Calculated properties

Cd4SeTe3 (space group Pmm2), -4.5% biaxial strain in the (100) plane, other dimensions held by WC => electron band mass 0.06 m₀
rhombohedral PbSnSTe (space group R3m) by GGA-PBEsol (remark: doubtful: the gap is so narrow that the bands may be inverted) => electron band mass 0.12 m₀
MgZnTe2 (space group P-4m2), +0.8% biaxial strain in the (110) plane by SCAN => electron band mass 0.14 m₀
monoclinic Ag₆GeMoS₈ (space group Pm) by GGA-PBEsol => electron band mass 0.96 m₀
Y2ScInN4 (space group R3m), -2.4% biaxial strain in the (0001) plane by GGA-PBE => electron band mass 0.36 m₀
orthorhombic Al₂B₄N₅As (space group Amm2) by PBE+D3(BJ) => electron band mass 0.40 m₀
monoclinic Ge₃SiO₈ (space group C2/m) by LDA => electron band mass 0.30 m₀
ScInN2 (space group C2/m) by optB88-vdW => electron band mass 0.47 m₀